DFT results

compound  space group  system  method  result
zincite (zinc oxide)  -  (Ag_Zn + N_O) complex, charge state +2, S = 1, approximately Cs symmetry  DD-PBE0 on HSE06 geometries  total spin-up minus spin-down population of the Ag atoms 0.14 electrons; total spin-up minus spin-down population of the N atoms 1.12 electrons; total spin-up minus spin-down population of the O atoms 0.62 electrons; total spin-up minus spin-down population of the Zn atoms 0.12 electrons
cubic C (carbon)  #227  point defect Ag_C, q = +2, S = 1/2, approximately C_3v symmetry  DD-PBE0 on HSE06 geometries  total spin-up minus spin-down population of the Ag atoms 0.14 electrons; total spin-up minus spin-down population of the C atoms 0.86 electrons
zinc-blende Si0.5Ge0.5  -  point defect Ag_Si, ordered alloy, -2 charge state, spin-1/2, near-C1 symmetry  r²SCAN on HSE06 geometries  total spin-up minus spin-down population of the Ag atoms 0.15 electrons; total spin-up minus spin-down population of the Ge atoms 0.58 electrons; total spin-up minus spin-down population of the Si atoms 0.28 electrons
rutile SnO2  P42/mnm  Ag on Sn's site, charge 0, spin 1/2, about C2h symmetry  DD-PBE0 on HSE06 geometries  total spin-up minus spin-down population of the Ag atoms 0.34 electrons; total spin-up minus spin-down population of the O atoms 0.66 electrons; total spin-up minus spin-down population of the Sn atoms 0.00 electrons